Simulation summary

Li$_2$ZrWN$_4$ [Pc] was studied in r²SCAN, where its crystal density equals 5.83 g/cm3, its formation energy ΔE$_{cp}$ relative to the most competing phases equals 3 meV atom⁻¹ and its energy of cohesion equals 5.62 eV/atom.
Within HSE06, GaSbO$_4$ [Cmmm] is found to have a calculated band gap E$_g$ of 2.99 eV.
Within r²SCAN, Sc$_2$GaN$_3$ [Cmc2$_1$] is found to have a crystal density of 4.41 g/cm3, a formation energy ΔE$_{cp}$ relative to the most competing phases of 200 meV atom⁻¹ and an energy of cohesion of 5.68 eV/atom.
the TiTa$_2$(01-12) surface [P-3m1] was studied in r2SCAN+rVV10, where its E$_{vac}$ − E$_F$ equals 4.15 eV.
Within derived from AMSET without the carriers' screening of phonons (r2SCAN's bands fitted to HSE06's, with spin-orbit coupling), and from the phonons' Boltzmann equation (r2SCAN+rVV10), Na$_4$Sn$_2$Sb$_2$IBr [R3m] (temperature: 600, bands: hse06, carriers: electrons, doping: 19) is found to have a maximum n-type thermoelectric figure of merit at 600 K (κ$_L$ scaled from 300 K) of 1.36.
Within r2SCAN, from the Fermi surface, ScHfTe$_3$ [Imm2] is found to have an average plasma frequency ω$_p$ of 3.26 eV.
Within vdW-DF-cx, MgZr$_3$N$_2$Cl$_6$ [P3m1] is found to have a calculated band gap E$_g$ of 0.00 eV.
Within r²SCAN, Mg$_2$CoH$_6$ [P4$_2$/mnm] is found to have a width of the transparency window above the lowest plasmon of 0.98 eV, a hyperbolic window width ΔE of 0.40 eV, a CIELAB chroma of 9, a L* colour parameter of 47, a redness (a*) of -4 and a b* of -8.
Cs$_2$RbInBiAs [Ima2] was studied in HSE06, where its calculated smallest valence-to-conduction band separation at the same k-point equals 0.98 eV and its calculated band gap including spin-orbit coupling equals 0.65 eV.
Within Ziman's formula (on r2SCAN's electron-phonon coupling, with PBEsol's spin-orbit correction), RbZn2Sb2 [P-3m1] is found to have a r2SCAN phonon-limited temperature coefficient of resistivity α at 300 K with any correction for spin-orbit coupling of 0.343 % per K.
the Ba$_4$Pb$_3$Ti$_4$Nb$_4$O$_{24}$(110) surface [P-42m] was studied in r²SCAN, where its E$_{surf}$ equals 1.04 J/m^2.
Sr2MgTeO6 [R-3m] was studied in r²SCAN, where its volume per atom equals 13.0 Å³/atom.